Calculated properties

When Mg4Bi2BrCl (P2/m) is calculated with r2SCAN (remark: doubtful: the cells may differ in a second way, such as a distortion that only some of them made, so their differences needn't come from the stated change), the hole mass (harmonic mean over directions) is 0.169 m_e.